* Ba3Zr2S7 (Cmcm): r2SCAN+rVV10 density 4.26 g/cm³, energy above competing phases 0 meV/atom, cohesive energy 5.56 eV/atom
* Ba2FeO3 (P-3m1, No. 164): r2SCAN+U calculated least direct gap 2.62 eV
* Sr3Bi2 (R-3c, No. 167): r2SCAN+rVV10 net magnetic moment 0.00 μB per atom
* GdNiCu2 (R-3m, No. 166): PBE bulk modulus 105 GPa